WO$_3$ glass, reaction W-O + HCl → W-Cl + H-O of one molecule with one W-O bond, at one 1.81 Å bond picked as typical, with the attacked W bonded to 4 O, and the leaving O to 2 W at an angle of 124° to the bond by r²SCAN+rVV10 (remark: a learned potential made the glass; its cells are open ones, with large voids; the attacked bond doesn't fully break) => ZPE of the transition state minus that of the free gas and the empty glass 0.00 eV, ZPE correction to ΔE$_{rxn}$ (relative to the separated gas molecule and glass) 0.15 eV